Computed values

At the ωB97M-V//ωB97X-D3(BJ) level, the gas-phase dissociation TiF4(OMe2)⁻ → TiF3(OMe2)⁻ (as loosely held pieces) + F (remark: not checked against measurements; a ground state's spin is unsure) shows a dissociation energy at 0 K of 6.29 eV.
At the RPBE at r2SCAN's lattice level, a missing N atom neighboring H in an interstitial position (v_N–H_i) in sinoite (Si2N2O) (charge -2, C1 symmetry, local vibrational mode: the only one, mainly a stretch of Si-H) shows a harmonic wavenumber of 1801 cm-1.
At the DFT-PBEsol level, a 5-atom Cu cluster on β-Si3N4(0001) with 6.0 Si-H and 6.0 NH per nm² (unreacted with the surface) (remark: the same calculation in r2SCAN+rVV10 missed its lab check; rests on an intact structure that is metastable against reacting with the surface; the flat form may be barely stable, or a saddle; the flat form isn't level) shows an energy of the heaped or upright form less the flat-lying form of -0.71 eV.
At the harmonic transition-state theory on rev-vdW-DF2 level, surface decomposition of HCHO* to HCO* + H* on the Al termination of Al3Ta(110) (remark: this method missed its lab check on barriers; a lower minimum than the products' lies just after the saddle) shows a log10 of the backward rate constant in s⁻¹ (300 °C, per site at unit coverages) of 11.9.
According to RPBE + dilute-defect thermodynamics with r2SCAN vibrations, Al vacancy in Ru2Al3 in I4/mmm (site of multiplicity 2 and symmetry 4/mmm) (remark: the same calculation in r2SCAN missed its lab check on diffusion in compounds; uses lower magnetic states in which it wasn't relaxed) has a log10 of the equilibrium concentration per lattice site at 400 °C (stoichiometric crystal) of -24.0, a log10 of the equilibrium concentration per lattice site at 400 °C (0.2 at.% excess Al) of -28.4 and a log10 of the equilibrium concentration per lattice site at 400 °C (0.2 at.% excess Ru) of -19.7.
At the ωB97M-V//ωB97X-D3(BJ) level, gaseous Ta (name: tantalum atom) (remark: not checked against measurements; the ion is at best metastable; an atom's spin-orbit lowering may be too small) shows an adiabatic electron affinity of -0.22 eV.
At the harmonic transition-state theory on r2SCAN+rVV10//rev-vdW-DF2 level, C6* (chain) → 2 CCC* on Ir(211) (chain-C6: a chain of bare carbon atoms) (remark: the same calculation in rev-vdW-DF2 missed its lab check on barriers; a much lower path may exist) shows a log10 of the forward rate constant in s⁻¹ (200 °C) of -8.1, a log10 of the forward rate constant in s⁻¹ (300 °C) of -4.2, a log10 of the forward rate constant in s⁻¹ (400 °C) of -1.4 and a log10 of the backward rate constant in s⁻¹ (300 °C, per site at unit coverages) of -7.6.
According to DFT-HSE06, NbVP in Pnma (r2SCAN structure, axes b < a < c) has a ballistic conductance per area (across the (111) plane) of 0.627 ×10¹⁵ S/m².
According to PBE0-D3(BJ)//ωB97X-D3(BJ), the gas-phase dissociative electron attachment e⁻ + AlMe(OSiMe3) → Al(OSiMe3) + CH3⁻ (remark: not checked against measurements) has a thermochemical threshold energy at 0 K of 1.54 eV.
At the ωB97M(2)//PBE0-D3(BJ) level, the gas-phase reaction [MoO2Cl2]2 → 2 MoO2Cl2 (remark: not checked against measurements; the dimer is a loose pair) shows a dissociation enthalpy at 298 K of 24.6 kJ/mol.
According to harmonic transition-state theory on rev-vdW-DF2, the reaction CH3NH2* → CH2NH2* + H* on Mo(110) (remark: this method missed its lab check on barriers) has a log10 of the forward rate constant in s⁻¹ (200 °C) of 6.3, a log10 of the forward rate constant in s⁻¹ (300 °C) of 7.3, a log10 of the forward rate constant in s⁻¹ (400 °C) of 8.0, a log10 of the backward rate constant in s⁻¹ (300 °C, per site at unit coverages) of 1.9 and a log10 of the reaction probability per collision from the gas (300 °C) of 0.0.
At the rev-vdW-DF2 level, the reaction RuCp2* → Ru(Cp)* + (Cp)* on Ru(0001) (remark: this method missed its lab check; the saddle is mainly another motion than the bond's breaking) shows an activation barrier from the adsorbed reactant of 1.19 eV and an energy of the transition state relative to the gas-phase reactant of 0.05 eV.
At the r2SCAN+rVV10 with PBEsol's Born charges and ε∞ level, perovskite SrHfO3:Ga,F (1 Ga_Hf + 1 F_O per 8 f.u.) (stress-free P1 cell, most stable ordering found, pseudocubic frame with a ≤ b ≤ c, single-domain state at 0 K, strain held fixed) (remark: this method missed its lab check) shows a lowest principal static permittivity of 22.6, a middle principal static permittivity of 24.8 and a highest principal static permittivity of 30.6.
According to DFT-r2SCAN, interstitial C in zinc-blende SiGe in F-43m (an ordered alloy, in its lowest form at each charge) (remark: not checked against measurements) has a transition level above valence band (+1/0) of 0.08 eV, a pressure coefficient of the transition level's height above the valence band (+1/0) of -9 meV/GPa and a pressure coefficient of the transition level's depth below the conduction band (+1/0) of -8 meV/GPa.
At the PBEsol at r2SCAN's lattice level, C on the Si site neighboring H in an interstitial position (C_Si–H_i) in 4H-SiC in P6_3mc, No. 186 (4H polytype, charge +1, Cs symmetry, local vibrational mode: the 3rd highest of 6) (remark: may lie within the host's longitudinal optical band) shows a harmonic wavenumber (96-site cell, one k-point) of 1005 cm-1.
At the r2SCAN+rVV10 level, an MFM capacitor at V = 0 (film: Pca21 Hf0.5Zr0.5O2 (001), both electrodes: W (110)) (film thickness 8 cation layers, ordered cations, bcc W constrained to the film's in-plane lattice, abrupt junctions, one domain, P vs. cubic fluorite, top interface fully Y-substituted in its last cation plane and deficient by 1/2 O per cation of that plane, P toward the bottom electrode) (remark: not checked against measurements) shows an out-of-plane zero-field polarization of the structure in the film's middle (counted from cubic fluorite) of 50.0 μC/cm², an electric displacement field in the film's middle of 48.3 μC/cm², an out-of-plane strain in the film's middle (relative to the bulk at the same in-plane lattice) of 0.1 % and a mean out-of-plane polar cation-anion offset in the bulk of 0.29 Å.
At the r2SCAN+rVV10 level, rutile-phase TiO2 containing 2 Dy in place of Ti and 1 vacant O site per 16 formula units (stress-free P1 cell, most stable atomic arrangement found, axes from the ideal rutile unit cell (a ≤ b)) (remark: not checked against measurements; the rutile cell is partly reconstructed; the rutile cell can't hold a distortion that may lower it) shows a lattice constant a of 4.632 Å, a lattice constant b of 4.655 Å, a lattice constant c of 3.047 Å, a volume per formula unit of 32.80 Å³ and a largest deviation of a cell angle from 90° of 2.9 degrees.
According to optB88-vdW//rev-vdW-DF2, the Sc(CH3)I2 + H → ScI2 + CH4 reaction with all species adsorbed on Al/Sc-terminated Al3Sc(111) (remark: this method puts whole depositions too far uphill) has a reaction energy (each species adsorbed separately) of 0.18 eV.
At the harmonic transition-state theory on optB88-vdW//rev-vdW-DF2 level, the reaction W(CH3NCH2)(N(CH3)2)* → W(N(CH3)2)* + CH3NCH2* on Si-terminated tetragonal WSi2(112) (remark: the same calculation in rev-vdW-DF2 missed its lab check on barriers; a much lower path may exist; an earlier saddle may be higher) shows a log10 of the forward rate constant in s⁻¹ (200 °C) of 1.9, a log10 of the forward rate constant in s⁻¹ (300 °C) of 4.1 and a log10 of the forward rate constant in s⁻¹ (400 °C) of 5.6.
At the RPBE//rev-vdW-DF2 level, the elementary step NH2NH* + * → NHNH* + H* on Ni(111) (remark: not checked against measurements) shows a reaction energy (each species adsorbed separately) of 0.26 eV.
According to HSE06-D3(BJ)//r2SCAN+rVV10, the reaction Ru(PhEt)(Et-chd) → Ru(PhEt)* + Et-chd (Ru(PhEt)(Et-chd) = (1-ethyl-1,4-cyclohexadiene)(ethylbenzene)ruthenium) on a-Ta2O5 (4.7 OH/nm²) (simulation cell cross-section 1.27 nm²) (remark: r2SCAN+rVV10 missed its lab check on barriers; a lower path may exist; a structure isn't fully relaxed; one patch of a glass that a learned potential made; the saddle may be that of another motion; the slab has a lower form) has an activation barrier (from the adsorbed state) of 2.85 eV and a transition-state energy (relative to the separated reactants) of 1.15 eV.
At the LAK on r2SCAN geometries level, β-Ga2O3 (space group C2/m) doped with 1.6×10²¹ cm⁻³ Ce (4.17% substitution on the Ga sublattice) (periodic neutral impurity centers of C1h symmetry, 6 O in the first coordination shell, pristine r2SCAN lattice vectors, non-SOC calculation) (remark: not checked against measurements; dopant states pin the Fermi level, so the carrier count is an estimate) shows a share of the conduction band edge on Ce of 1.2 % and a spin splitting of the conduction band edge (minority minus majority) of 0.007 eV.
According to HSE06-D3(BJ)//r2SCAN+rVV10 with a ωB97M-V cluster correction, the reaction O-H* + MoO2Cl2 → O-MoO2Cl* + HCl (first ligand exchange) on 2×1-reconstructed Si(100) with OH and H sharing each dimer and no alternation of the OH side along the row (periodic surface cell, 1.18 nm²) (remark: not checked against measurements) has an adsorption energy before reaction (negative if bound) of -1.08 eV, a reaction energy (from the separated reactants to the separated products) of -0.41 eV, a reaction energy (from the separated reactants to the adsorbed products, before desorption) of -0.57 eV and a desorption energy of the gaseous product of 0.16 eV.
According to PBEsol ΔSCF on r2SCAN+rVV10 geometries, a C atom (bonded to 2 H, C and S) of gaseous butanethiol (BuSH) (single molecule in vacuum) has a core-level C 1s binding energy (from the vacuum level, calibrated to one measured line) of 291.33 eV and a core-level C 1s binding-energy shift (relative to C bonded to 4 H in gaseous CH4) of 0.49 eV.